Simulation summary

We ran PBEsol+SOC on MnNiSn(1 1 0) (space group F-43m) (4.1 Å thick film) (remark: doubtful: it includes the strain energy of another functional's geometry) and found that its surface formation energy is 1.46 J/m².
We ran r2SCAN on CdSn<sub>4</sub>Se<sub>5</sub>(1 0 0) (space group I4/mmm) (8.4 Å thick film) and found that its surface formation energy is 0.14 J/m².
We ran PET-OMat-S (machine-learned potential) on the (100) surface of Nb4W5 (space group I4/mmm) (9.6 Å film) and found that its surface formation energy is 3.35 J/m².
We ran r2SCAN+rVV10 on Y<sub>2</sub>Ge<sub>5</sub>(1 0 0) (space group Pmmn) (3.9 Å thick film) (remark: doubtful: it includes the strain energy of another functional's geometry) and found that its surface formation energy is 1.01 J/m².
When BaSr<sub>2</sub>Ga<sub>2</sub>Si<sub>2</sub>(1 0 0) (space group Immm) (10.4 Å thick film) is calculated with HSE12s (remark: doubtful: it includes the strain energy of another functional's geometry), the surface formation energy is 0.89 J/m².
We ran HSE06 on KHI<sub>2</sub>(1 0 0) (space group I4/mcm) (11.8 Å thick film) and found that its surface formation energy is 0.06 J/m².
When Hf<sub>2</sub>ZrTaSi<sub>2</sub>(1 1 0) (space group Fmm2) (8.9 Å thick film) is calculated with MACE-MPA-0 (machine-learned potential), the surface formation energy is 1.98 J/m².
We ran r2SCAN+SOC on the (001) surface of LiYF4 (space group I41/a) (10.7 Å film) and found that its surface formation energy is 0.83 J/m².
When Hf<sub>3</sub>Zr<sub>3</sub>GaBi<sub>2</sub>(10-10) (space group P-62m) (13.2 Å thick film) is calculated with PBEsol, the surface formation energy is 1.56 J/m².
When AuAg<sub>4</sub>Al(0 1 0) (space group Cmmm) (12.5 Å thick film) is calculated with PET-OMat-S (machine-learned potential), the surface formation energy is 0.90 J/m².
We ran PBEsol on CrRu<sub>3</sub>(11-20) (space group P-6m2) (4.0 Å thick film) and found that its surface formation energy is 3.30 J/m².
We ran r2SCAN+SOC on La<sub>3</sub>Pt<sub>2</sub>Si<sub>4</sub>(0 0 1) (space group C2/m) (8.3 Å thick film) and found that its surface formation energy is 1.18 J/m².
We ran PBEsol on RuCuZn<sub>2</sub>(1 1 0) (space group Fm-3m) (4.2 Å thick film) and found that its surface formation energy is 1.59 J/m².
We ran r2SCAN on the (110) surface of Y4AgIn (space group P4/mmm) (10.0 Å film) and found that its surface formation energy is 0.95 J/m².
When Y<sub>2</sub>ScIn<sub>3</sub>Se<sub>6</sub>(0 1 0) (space group C2/m) (6.0 Å thick film) is calculated with r2SCAN, the surface formation energy is 0.74 J/m².
When LuPdAl(10-10) (space group P-62m) (6.2 Å thick film) is calculated with MACE-MPA-0 (machine-learned potential), the surface formation energy is 1.25 J/m².
When KAsF<sub>6</sub>(0 1 0) (space group C2/m) (15.4 Å thick film) is calculated with PBEsol, the surface formation energy is 0.06 J/m².
When Ag<sub>6</sub>Al(0001) (space group R-3) (11.6 Å thick film) is calculated with PET-OMat-S (machine-learned potential), the surface formation energy is 0.79 J/m².
When the (11-20) surface of Ni2AgCuIn2 (space group P3m1) (8.7 Å film) is calculated with MACE-MPA-0 (machine-learned potential), the surface formation energy is 0.81 J/m².
When Ti<sub>4</sub>TaAl<sub>5</sub>(1 1 0) (space group P4/mmm) (7.9 Å thick film) is calculated with SevenNet-l3i5 (machine-learned potential), the surface formation energy is 1.56 J/m².
We ran r2SCAN+D3(BJ)-ATM+SOC on SrCaNI(11-20) (space group R-3m) (3.9 Å thick film) (remark: doubtful: it includes the strain energy of another functional's geometry) and found that its surface formation energy is 0.47 J/m².
When the (110) surface of CoAgCu4 (space group P4mm) (5.5 Å film) is calculated with WC (remark: doubtful: it includes the strain energy of another functional's geometry), the surface formation energy is 1.95 J/m².
When MgLa<sub>3</sub>Al<sub>2</sub>(1 1 0) (space group P4/mmm) (10.6 Å thick film) is calculated with WC (remark: doubtful: it includes the strain energy of another functional's geometry), the surface formation energy is 1.03 J/m².
We ran SevenNet-0 (machine-learned potential) on ScPd<sub>2</sub>In<sub>7</sub>(1 0 0) (space group I4/mmm) (6.8 Å thick film) and found that its surface formation energy is 0.56 J/m².
We ran PBEsol on GaAlSSe<sub>2</sub>(0 1 0) (space group Cc) (17.2 Å thick film) and found that its surface formation energy is 0.38 J/m².
When the (100) surface of In4AlPSb4 (space group Imm2) (8.9 Å film) is calculated with MACE-MPA-0 (machine-learned potential), the surface formation energy is 0.37 J/m².
When MgCd<sub>2</sub>Hg<sub>2</sub>Te<sub>5</sub>(0 1 0) (space group Imm2) (9.2 Å thick film) is calculated with HSE06, the surface formation energy is 0.20 J/m².
We ran r2SCAN+SOC on In<sub>3</sub>Al<sub>2</sub>N<sub>4</sub>As(11-20) (space group R3m) (3.5 Å thick film) (remark: doubtful: it includes the strain energy of another functional's geometry) and found that its surface formation energy is 0.82 J/m².
When the (110) surface of MnFeCoPd (space group P4mm) (5.8 Å film) is calculated with r2SCAN, the surface formation energy is 1.82 J/m².
We ran PBEsol on the (001) surface of Pb2STe (space group C2/m) (7.2 Å film) and found that its surface formation energy is 0.42 J/m².
We ran PET-OMat-S (machine-learned potential) on NbW(1 1 1) (space group Fd-3m) (11.1 Å thick film) and found that its surface formation energy is 2.68 J/m².
When La<sub>5</sub>RuSe<sub>4</sub>(1 0 0) (space group I4/m) (9.5 Å thick film) is calculated with HSE06 (remark: doubtful: it includes the strain energy of another functional's geometry), the surface formation energy is 0.81 J/m².